Calculated properties

Task: estimate the PBEsol ΔSCF on HSE06 geometries result for a Hf atom (bonded to 5 O at 1.90 to 2.14 Å; 2.4 Å from the defect's centre; 0.6 Å into the amorphous HfO2 from the interface) at an O vacancy (charge +2; 2.7 Å into the amorphous HfO2 from the interface) in a stack of amorphous HfO2/amorphous SiO2 heterostructure (remark: atoms' shifts narrowly missed their lab check; one small model of the interface; includes a wider rearrangement of the stack; the frozen core made Hf's shifts 21% too large in test molecules).
Answer: Hf 4f chemical shift from the average binding energy in the bulk-like region of the amorphous HfO2 in the absence of the defect 0.64 eV, ΔE_init(Hf 4f) relative to the mean binding energy inside defect-free a-HfO2 0.38 eV and final-state contribution to the Hf 4f core-level shift relative to the mean line inside defect-free amorphous HfO2 0.26 eV

Q: What does PBEsol ΔSCF on HSE06 geometries give for a Hf atom (bonded to 7 O at 2.04 to 2.28 Å; 2.5 Å from the defect's centre; 1.4 Å into the orthorhombic Hf0.5Zr0.5O2 from the interface) at an O vacancy (charge 0; 0.7 Å into the amorphous SiO2 from the interface) in a stack of o-Hf0.5Zr0.5O2(100) on a-SiO2 (remark: atoms' shifts narrowly missed their lab check; one small model of the interface; the alloy is an ordered stand-in; atoms move off their sites; the frozen core made Hf's shifts 21% too large in test molecules)?
A: The core-level Hf 4f binding-energy shift (relative to the mean line inside the orthorhombic Hf0.5Zr0.5O2 without the defect) is 0.18 eV, the initial-state part of the Hf 4f shift (relative to the mean line inside the orthorhombic Hf0.5Zr0.5O2 without the defect) is 0.07 eV and the final-state relaxation contribution to the Hf 4f binding energy shift relative to the average for atoms inside pristine orthorhombic Hf0.5Zr0.5O2 is 0.11 eV.

Task: estimate the LAK ΔSCF on r2SCAN geometries result for a Hf atom (bonded to 6 O at 2.01 to 2.30 Å and 1 N at 2.26 Å; bonded to the added N; 2.7 Å into the monoclinic HfO2(010) from the electrode's outer plane) at interstitial N (1.7 Å into the monoclinic HfO2(010) from the electrode's outer plane) in a stack of monoclinic HfO2(010) between W(110) electrodes with 5.6 more O per nm² (remark: atoms' shifts narrowly missed their lab check; one small model of the interface; atoms move off their sites; without the defect, a final state screened by an electron from the metal, up to 1 eV under the poorly screened one; a final state screened by an electron from the metal, up to 1 eV under the poorly screened one; the frozen core made Hf's shifts 21% too large in test molecules).
Answer: Hf 4f core-level shift relative to the same atom in the defect-free structure -0.15 eV

Task: estimate the LAK ΔSCF on r2SCAN geometries result for a Hf atom (bonded to 6 O at 2.02 to 2.22 Å and 1 N at 2.59 Å; bonded to the added O; 2.6 Å into the monoclinic HfO2(010) from the electrode's outer plane) at interstitial O (2.1 Å into the monoclinic HfO2(010) from the electrode's outer plane) in a stack of TiN(001)/HfO2(010)/TiN(001) heterostructure with HfO2 in the monoclinic phase (remark: atoms' shifts narrowly missed their lab check; one small model of the interface; the stack has a lower, rebuilt form; includes a wider rearrangement of the stack; atoms move off their sites; without the defect, a final state screened by an electron from the metal, up to 1 eV under the poorly screened one; a final state screened by an electron from the metal, up to 1 eV under the poorly screened one; the frozen core made Hf's shifts 21% too large in test molecules).
Answer: Hf 4f core-level shift relative to the same atom in the defect-free structure 0.12 eV